{"compound": "Ca2NF", "space_group": "Fd-3m", "system": "(001) surface, 12.3 Å film", "method": "N12", "remark": "doubtful: it includes the strain energy of another functional's geometry", "E_surf [J m-2]": 0.59}
{"compound": "(11-20) Ce2N2Se surface", "space_group": "P-3m1", "system": "3.9 Å film", "method": "HSE06", "E_surf [J m-2]": 0.90}
{"compound": "(010) Mo6Ag surface", "space_group": "Fmmm", "system": "4.4 Å film", "method": "EAM (force field)", "E_surf [J m-2]": 1.90}
{"compound": "(110) YScPd2 surface", "space_group": "Fm-3m", "system": "4.8 Å film", "method": "r2SCAN", "E_surf [J m-2]": 1.06}
{"compound": "(100) Pt4Au surface", "space_group": "I4/m", "system": "9.4 Å film", "method": "PBEsol", "E_surf [J m-2]": 2.06}
{"compound": "(100) WPtCu surface", "space_group": "P4/nmm", "system": "6.9 Å film", "method": "BEEF-vdW", "remark": "doubtful: it includes the strain energy of another functional's geometry", "E_surf [J m-2]": 2.42}
{"compound": "(11-20) NiCu3Al3 surface", "space_group": "R3m", "system": "4.0 Å film", "method": "SevenNet-0 (machine-learned potential)", "E_surf [J m-2]": 1.37}
{"compound": "(010) In2Al surface", "space_group": "Fddd", "system": "9.7 Å film", "method": "PET-MAD-S 1.6 (machine-learned potential)", "E_surf [J m-2]": 0.50}